First-principles data

| Crystal | Space group | System | Method | Remark | Result |
|---|---|---|---|---|---|
| clean Si(111)(2×2), adatom–rest-atom model | - | O atom (bonded to C, and to Si of the surface) of intact adsorbed acetic acid, 0.65 nm⁻² coverage | r2SCAN ΔSCF on r2SCAN+rVV10 geometries | not checked against measurements; the real surface's full reconstruction is left out; at best metastable, as a reacted form is lower; a bond of the surface opens | O 1s core-level shift (CLS) from the line of O bound to C in gas-phase AcOH -2.02 eV; initial-state contribution to the oxygen 1s chemical shift from oxygen bonded to carbon in AcOH vapour 1.12 eV; final-state contribution to the O 1s core-level shift relative to O bonded to C in gas-phase AcOH -3.14 eV |
| clean (111) surface of copper | - | O atom (in C5O5W; bonded to C; one of 5 alike) of the adsorbed product of the step W(CO)6 → W(CO)5* + CO*, 1.14 nm⁻² coverage | RPBE ΔSCF on r2SCAN+rVV10 geometries | its lab check passed, but had no case like this; the product may have lower forms | O 1s binding energy (referenced to the Fermi level, calibrated to one measured line) 532.23 eV |
| gaseous SiF2(NH3) | - | name: amminedifluorosilicon | G0W0@ωB97X-D3(BJ)//ωB97X-D3(BJ) | - | binding energy of occupied level 1, counted from the highest, with levels of like energy grouped 8.8 eV; binding energy of occupied level 2, counted from the highest, with levels of like energy grouped 13.8 eV; binding energy of occupied level 3, counted from the highest, with levels of like energy grouped 14.1 eV; binding energy of occupied level 4, counted from the highest, with levels of like energy grouped 14.5 eV; binding energy of occupied level 5, counted from the highest, with levels of like energy grouped 15.4 eV; binding energy of occupied level 6, counted from the highest, with levels of like energy grouped 15.9 eV |
| the reaction Al(CH3)* → Al* + CH3* on Al/Rh-terminated RhAl(110) precovered with 15.8 Al per nm² | - | 1.01 nm² cell | harmonic transition-state theory on RPBE//rev-vdW-DF2 | the surface itself rearranges | log10 k_fwd (s⁻¹) at 200 °C 2.7; log10 k_fwd (s⁻¹) at 300 °C 4.3; log10 k_fwd (s⁻¹) at 400 °C 5.5; log10 of the reverse rate constant in s⁻¹ at 300 °C, per site at unit coverages 6.5 |
| elementary step C2* → 2C* on Ti5Si3(0001) terminated by both Si and Ti | - | - | RPBE//rev-vdW-DF2 | the program warned about an electronic state; an adsorbed atom has sunk below the surface | energy barrier for the surface reaction from the adsorbed initial state 0.35 eV |
| low-density non-crystalline InGaZnO4 (mass density 5.24 g/cm³) | - | O atom (neighbours Zn at 1.93 Å (which has 3 O), In at 2.11 Å (5 O), In at 2.14 Å (5 O); 3.42 Å from the defect) at an O vacancy (charge +2; the missing O was bonded to 2 Ga and 1 Zn; nearest metals Ga at 2.2 Å, Zn at 2.3 Å, Ga at 2.6 Å, Zn at 3.0 Å and Ga at 3.3 Å) | LAK with a full core hole on r2SCAN geometries | such values missed their lab check; a learned potential made the glass; the structure isn't a minimum in HSE06; includes a lasting rearrangement of the glass | O K-edge NEXAFS onset shift referenced to the same atom without the defect -0.45 eV; centre-of-gravity shift of the O K-edge absorption spectrum with respect to the same atom in the defect-free cell 0.12 eV |
| HF-modified AlN(0001) (1.0 HF adsorbed per nm², top Al initially 75% OH-capped and 25% H2O-capped) | - | surface unit cell of 1.00 nm² | r2SCAN+rVV10 | a rebuilt layer, which a real surface needn't reach; from a provisional projection; the polar slab has an unscreened field; the starting surface has a lower form | initial-state average ICOHP of the back bonds to Al left unbroken, for surface N that gains 1 added H neighbours -5.66 eV; average N-Al back-bond ICOHP after surface modification (unbroken bonds, surface N with 1 added H) -5.46 eV |
| w-AlN:(Zn,O) with Zn substituting 4.17% of cations and O substituting 4.17% of anions | - | zero pressure, single Al46Zn2N46O2 SQS realization, uniform (no nucleation or domain walls) switching through the layered hexagonal structure | GGA-PBEsol | not checked against measurements | ΔE_sw (switching barrier) 194.3 meV per formula unit; energy difference between the reversed and initial states at fixed dopant positions -0.7 meV per formula unit |
| monoclinic ZrO2 | P2_1/c | carbon atom occupying an oxygen lattice site, O site, CN = 4 (Zr), d_avg = 2.21 Å, M = 1 μB (q = -1), 0 μB (q = -2) | HSE | one charge is never the lowest (negative U); such values missed their lab check | relaxation energy in charge state -1, from the equilibrium geometry of charge state -2 0.92 eV; HR factor, q = -1, starting at the q = -2 geometry 20; effective vibrational quantum ħΩ at charge -1 along the generalized coordinate Q between charge states -1 and -2 39 meV; relaxation energy in charge state -2, from the equilibrium geometry of charge state -1 0.94 eV; HR factor, q = -2, starting at the q = -1 geometry 20; effective vibrational quantum ħΩ at charge -2 along the generalized coordinate Q between charge states -1 and -2 40 meV |
| Rh incorporated at one Si lattice site lying 4.2 Å under the mixed Ru/Si termination of CsCl-type RuSi(110) | - | - | r2SCAN+rVV10 on rescaled rev-vdW-DF2 geometries | the same calculation in rev-vdW-DF2 missed its lab check on pure metals | E_f(Rh_Si) with respect to solid Rh and Si 2.32 eV |
| amorphous 1:3:2 indium-gallium-zinc oxide | - | O atom (bonded to 2 In and 1 Ga at 1.83 to 2.20 Å), pristine, quenched model 8 | r2SCAN with semicore states | such values missed their lab check; a learned potential made the glass | C_Q(¹⁷O) 3.50 MHz |
| 4H-SiC | - | interstitial ruthenium atom, 4H polytype, charge +1, spin 1/2, about Cs symmetry, nucleus: Si with 4 C at 1.78 to 2.01 Å and 1 Ru at 2.17 Å, 2.17 Å from the atom with the most spin, mean of 2 alike | PBEsol on HSE06 geometries | - | Voronoi atomic spin population ρ 0.044 electrons |
| acid hydrolysis of the Al–N bond in the AlN cluster model AlCl2(H2O)-NH2 by aqueous H3O⁺ | - | hydrolysis in 1 M etchant with 3 extra explicit solvent waters | DLPNO-CCSD(T)/CBS//B3LYP-D4 plus ωB97M-V/SMD solvation | this method missed its lab check; includes the metal's uptake of water; the metal may hold too few waters | G(reactant complex) − G(separated reactants) at 25 °C -18.8 kJ/mol; TS Gibbs energy relative to the separated reactants at 25 °C (Al-N breaks, H transfers) 41.5 kJ/mol; G(product complex) − G(separated reactants) at 25 °C -14.1 kJ/mol |
| amorphous gallium zinc oxide with an atomic Ga:Zn ratio of 5:1 | - | Ga atom (with a share of the trapped electrons; neighbours O at 1.90, 1.91 and 1.97 Å; nearest metal Zn at 2.46 Å; 2.39 Å from the defect) at interstitial H (charge -1; as a hydroxyl; nearest metals Ga at 2.4 Å, Ga at 2.5 Å, Zn at 2.8 Å, Ga at 2.9 Å and Ga at 3.0 Å) | LAK on r2SCAN geometries | such values missed their lab check; a learned potential made the glass; metals trap two of the electrons; includes a lasting rearrangement of the glass | ⁷¹Ga quadrupole coupling C_Q (eQV_zz/h) -31.8 MHz; quadrupolar asymmetry parameter η_Q 0.31 |
| monoclinic HfO2 | - | tellurium atom occupying an oxygen lattice site, charge +1, spin 1/2, on the O site with 3 Hf at a mean 2.08 Å, about C1 symmetry, nucleus: O with 4 Hf at 2.08 to 2.33 Å, 2.84 Å from the atom with the most spin | HSE | this charge is never the stable one | ¹⁷O isotropic hyperfine coupling constant -9.62 MHz; A_dip(¹⁷O) (A∥ = A_iso + 2A_dip) -2.14 MHz; C_Q(¹⁷O) -1.24 MHz; electric field gradient asymmetry parameter 0.43; Voronoi atomic spin population ρ 0.016 electrons; integrated s spin density inside the atomic PAW sphere 0.001 electrons |
| (CH3)2Si[N(CH3)2]2 adsorbed on clean Pd(111) | - | molecular adsorption, coverage 0.95 nm⁻² | r2SCAN+rVV10 | - | shortest N_ads–Pd_surf bond distance 2.27 Å; largest Δr(Si–N) upon adsorption 0.072 Å; largest Δr(C–N) upon adsorption 0.039 Å; largest Δr(Si–C) upon adsorption -0.018 Å |
| H diffusion along the coincidence interface of Ru(0001) with two sheets of graphene | - | surface cell ratio 13:16, relative rotation 13.9°, residual graphene strain -1% / -1% | rev-vdW-DF2 | the same calculation in r2SCAN missed its lab check; an idealized interface | solute segregation energy from the preferred site in bulk ruthenium (negative for binding) -0.51 eV |
| gas-phase dissociative ionization e⁻ + TeH(OtBu) → Te(OtBu) + H⁺ + 2 e⁻ | - | - | ωB97M-V//ωB97X-D3(BJ) | not checked against measurements | thermodynamic threshold (T = 0 K) 16.03 eV |
| cubic Sc2O3 | Ia-3 | N on O's site next to a vacancy of O, in its lowest form at each charge | DD-r2SCAN | not checked against measurements | relaxation volume at charge -1, Fermi level at the top of the valence band 3.3 Å3; relaxation volume in charge state -1 with the Fermi level at the conduction band minimum 2.0 Å3; lowest (most negative or least positive) strain derivative of the formation energy among defect orientations, (001) biaxial tension, charge state -1, Fermi level at the valence band maximum -55 meV/%; largest (most positive) strain derivative of the formation energy among defect orientations, (001) biaxial tension, charge state -1, Fermi level at the valence band maximum -33 meV/%; dE_f/dε for uniaxial stress ∥ [110] (ε > 0 in tension, q = -1, E_F = E_VBM, min. over orientations) -30 meV/%; strain coefficient of the formation energy (tension positive) for uniaxial loading along [110] with free lateral relaxation, most positive over orientations, charge -1, Fermi level at E_V -8 meV/% |
| C interstitial at the asymmetric Σ27 (1 -4 1)/(-11 -4 5) grain boundary in bcc W (θ = 35.4°) | - | site no. 26 of 77 in order of increasing energy from a machine-learning potential, 0.78 solutes per nm² | r²SCAN | not checked against measurements | ΔE_seg (reference: solute at its most stable site in bulk W, negative = favourable) -1.78 eV |
| BiSbTe3 | P2/m | Ga on Bi's site, an ordered alloy, with the pure elements as reservoirs | HSE | an unsure finite-size correction; a lower state may be missing; not checked against measurements | defect formation energy ΔH_D,q (q = -2, E_F = E_V) 1.02 eV |
| O vacancy with added S near the interface of amorphous Al2O3 on β-Ga2O3(-201) | - | within non-crystalline Al2O3, 1.1 Å from interface no. 1 | HISS | one site in one model; the passivant doesn't stay bonded at the defect; includes a wider rearrangement of the stack; the same calculation in HSE06 missed its lab check | ε(+4/+2) above the β-Ga2O3 valence band maximum 2.53 eV |
| amorphous 2:1:3 indium-gallium-zinc oxide | - | Ga atom (with a share of the trapped electrons; neighbours O at 1.86, 1.88 and 1.94 Å; nearest metal Zn at 2.53 Å; 1.56 Å from the defect) at an O vacancy (charge 0; the missing O was bonded to 1 Ga and 3 Zn; nearest metals Ga at 1.6 Å, Zn at 1.7 Å, Zn at 1.9 Å, Zn at 2.4 Å and Zn at 3.4 Å) | LAK ΔSCF on r2SCAN geometries | not checked against measurements; a learned potential made the glass | XPS chemical shift ΔE_b of the Ga 2p level relative to its mean in the defect-free film -0.56 eV |
| MgSiO3 with an amorphous structure | - | one Kr atom | r2SCAN+rVV10 | not checked against measurements; a learned potential made the glass; in some cells counted from a lower form of the glass | dissolution energy at the most favourable site (referenced to the free gas, negative for binding, 5-cell median) 0.64 eV; zero-point-corrected solution energy at the lowest-energy site (gas-phase reference, negative when bound, median over 5 cells) 0.66 eV |
| diamond-cubic Ge | Fd-3m | As on Ge's site next to interstitial H, at the measured lattice, charge 0, C3v symmetry, local vibrational mode: the highest of 2, mainly a stretch of Ge-H | r²SCAN | the cell may be too small | H→D isotope shift of the defect's harmonic vibrational frequency -511.9 cm^-1; harmonic H/D frequency ratio with the defect's H replaced by D 1.407 |
| cubic NiAl | Pm-3m | chromium atom occupying a nickel lattice site | r²SCAN | - | q_Bader(Cr) -0.33 e; magnetic moment on the Cr atom 2.95 μB; relaxation volume 5.5 Å3; d_min(Cr-Al) 2.56 Å; d_min(Cr-Ni) 2.81 Å |
| hexagonal La2O3 | P-3m1 | zirconium atom occupying a lanthanum lattice site next to an aluminum atom occupying a lanthanum lattice site, charge -1, atom: Zr with 5 O at 2.06 to 2.38 Å and 1 Al at 3.17 Å, part of the defect | r²SCAN | - | ground-state q_Bader(Zr) 1.88 e |
| the reaction Ir(MeCp)(cod)* → Ir(cyclo[CH2CH2CHCHCH2CHCHCH])(MeCp)* + H* on Ir(100) | - | cod: 1,5-cyclooctadiene | harmonic transition-state theory on rev-vdW-DF2 | this method missed its lab check on barriers | log10 k_fwd (s⁻¹) at 200 °C 7.7; log10 k_fwd (s⁻¹) at 300 °C 8.6; log10 k_fwd (s⁻¹) at 400 °C 9.3; log10 of the reactive sticking probability at 300 °C 0.0 |
| monoclinic Ga2O3 | - | vacancy on the oxygen sublattice next to a lithium atom occupying a gallium lattice site, 6 O around the Ga site (mean 2.00 Å) and 3 Ga around the O site (mean 1.87 Å), M = 1 μ_B for charge -1, 0 μ_B for charge -2, charge -1 in its metastable form | r²SCAN | one charge is never the lowest (negative U); such values missed their lab check | relaxation energy in charge state -1, from the equilibrium geometry of charge state -2 1.07 eV; HR factor, q = -1, starting at the q = -2 geometry 34; effective vibrational quantum ħΩ at charge -1 along the generalized coordinate Q between charge states -1 and -2 25 meV; relaxation energy in charge state -2, from the equilibrium geometry of charge state -1 1.29 eV; HR factor, q = -2, starting at the q = -1 geometry 34; effective vibrational quantum ħΩ at charge -2 along the generalized coordinate Q between charge states -1 and -2 32 meV |
| Gd on the Zr sublattice at the 180° domain boundary on (100) in polar orthorhombic ZrO2 (Pca2_1, No. 29) | - | wall without tetragonal-mode reversal or polar-layer shift, moving with O kept inside its cation tetrahedron, one q = -1 defect per 51 Å² of wall, located at (0, 0, 0) in the non-polar parent cell | HSE06 on r2SCAN+rVV10 geometries | not checked against measurements; depends on the cell's width | E_b of the pristine domain wall (same wall area) 0.210 eV |
| rutile GeO2 (P42/mnm) with Mo on 6.25% of the Ge sites (2.2×10²¹ cm⁻³) | - | periodic array of neutral dopants, at the undoped r2SCAN lattice, no spin-orbit coupling | LAK on r2SCAN geometries | not checked against measurements; other states lie between the host-like edges | theoretical change in the gap between the host-like VBM and CBM on doping 0.315 eV |
| HfF4(100) with an extra HfF4 formula unit | - | reaction Hf* + 4 F* + CO(g) → HfF4(CO)(g) at the added Hf atom (originally bonded to 6 F), surface unit cell of 1.52 nm² | ωB97M-V//r2SCAN+rVV10 | not checked against measurements | overall reaction energy, normalized per atom removed 1.85 eV |